compound & case & functional & remark & result \\
\hline
Ge (Fd-3m) with Be on 0.781% of the Ge sites (3.4×10²⁰ cm⁻³) & periodic array of neutral dopants, at the undoped r2SCAN lattice, no spin-orbit coupling, conduction band edge taken at L & DFT-r2SCAN & not checked against measurements & shift on doping of the lowest level into which the conduction band edge splits 0.032 eV; spectral weight of the lowest level into which the conduction band edge splits 75 %; shift on doping of the second-lowest level into which the conduction band edge splits 0.098 eV; spectral weight of the second-lowest level into which the conduction band edge splits 19 % \\
amorphous 1:2:1 indium-gallium-zinc oxide & In atom (bonded to 6 O; 2.70 Å from the defect) at interstitial H (charge -1; as a hydroxyl; nearest metals Zn at 2.2 Å, Ga at 2.2 Å, In at 2.7 Å, Zn at 2.8 Å and Ga at 3.1 Å) & DFT-r2SCAN & such values missed their lab check, which had only other elements; a learned potential made the glass; metals trap two of the electrons, and in HSE06 such forms are almost never as stable as charge +1 & quadrupole coupling C_Q of ¹¹⁵In -164 MHz; field-gradient asymmetry η 0.59 \\
Cl-terminated Si0.5Ge0.5(100)-(2×1) (one Cl per dimer atom) & one impact of a neutral 15 eV Ar atom, normal incidence, aimed 0.1 Å from the highest atom (Cl), path passing 0.10 Å from Cl 2.0 Å above the top and 0.75 Å from Ge at the top, slab at 0 K, at peak force on the projectile & r2SCAN molecular dynamics & one trajectory, not a mean & force on the projectile 22.8 eV/Å; distance from the projectile to the nearest Cl atom 1.75 Å; depth of the projectile (below the host's highest atom, negative above it) -3.56 Å; kinetic energy of the projectile 3.62 eV \\
gas-phase reaction WCl5 + Si(NH2)(OSiH3)3 → W(NHSi(OSiH3)3)Cl4 + HCl & second reactant: a molecular model of an amino group on oxide; surface modeled: silicon oxynitride & ωB97M-V//ωB97X-D3(BJ) & not checked against measurements; strong spin-orbit coupling is left out & reaction enthalpy at 298 K -33.3 kJ/mol; Gibbs energy of reaction at 100 °C and 1 bar -11.4 kJ/mol; Gibbs energy of reaction at 200 °C and 1 bar -5.5 kJ/mol; Gibbs energy of reaction at 300 °C and 1 bar 0.3 kJ/mol; Gibbs energy of reaction at 400 °C and 1 bar 6.1 kJ/mol \\
antiparallel bilayer of MoGe2N4 in AbBcBbA CbBaBbC stacking & atomic planes listed from the bottom, A/B/C for anions and a/b/c for cations & r2SCAN+rVV10 & not checked against measurements & valence band maximum relative to the vacuum above (at 0.03 of the way from Γ to K) -5.518 eV; share of the valence band maximum on layer 1 from the bottom 50 %; share of the valence band maximum on layer 2 from the bottom 50 %; conduction band minimum relative to the vacuum above (at K) -4.496 eV; share of the conduction band minimum on layer 1 from the bottom 50 %; share of the conduction band minimum on layer 2 from the bottom 50 % \\
pristine Ag(111) & Cl atom (bonded to 3 Ag of the surface) of the adsorbed product of the step TiCl4 → TiCl3* + Cl*, surface concentration Γ = 0.87 nm⁻² & r2SCAN on r2SCAN+rVV10 geometries & the product may have lower forms & Bader charge of Cl (ground state) -0.56 e; Bader charge of Cl (with the core hole, counting its charge) -0.01 e; adsorbate's gain of Bader electrons with the core hole (which overstates the charge transfer) 0.54 \\
shorted FeCAP made of (001)-oriented Pca21 ZrO2 and Mo(110) electrodes & 8 cation planes thick, bcc Mo strained to fit the film, abrupt single-domain model, polarization counted from cubic fluorite, with 1/2 O removed for each outermost cation at its top interface, polarized away from the top interface & PBEsol on r2SCAN+rVV10 geometries & not checked against measurements; includes any change in the interface's reconstruction & energy change from the stoichiometric interface (relative to O2 at 0 K, uncorrected) 4.24 eV per O removed \\
amorphous Ga-Zn mixed oxide with a molar Ga-to-Zn ratio of 2:1 & O atom (neighbours Ga at 1.91 Å (which has 3 O), Zn at 1.94 Å (4 O), Zn at 2.11 Å (4 O), Zn at 2.13 Å (4 O); 2.37 Å from the defect) at an O vacancy (charge 0; the missing O was bonded to 2 Ga and 1 Zn; nearest metals Ga at 1.4 Å, Ga at 1.5 Å, Zn at 2.1 Å, Zn at 3.1 Å and Ga at 3.1 Å) & LAK on r2SCAN geometries & such values missed their lab check; a learned potential made the glass & quadrupole coupling C_Q of ¹⁷O 1.97 MHz; field-gradient asymmetry η 0.86 \\